DFT results

According to r2SCAN ΔSCF on r2SCAN+rVV10 geometries, a surface Co atom (bonded to 9 Co, and to Cl of the adsorbate; 0.1 Å above the adsorbate-free surface's top heavy atom; one of 5 alike) beside the adsorbed product of the step AlCl3 → AlCl2* + Cl* on bare Co(0001) (coverage 1.19 per nm²) (remark: its lab check passed, but had no case like this; the product may have lower forms; about the mean of a spin-split line) has a binding energy offset of the cobalt 2p3/2 photoemission peak from the substrate's own peak of -0.14 eV, a Co 2p3/2 core-level shift excluding final-state screening, relative to the same line of the substrate of -0.15 eV and a Co 2p3/2 XPS shift due to final-state effects, measured from the substrate's own peak of 0.01 eV.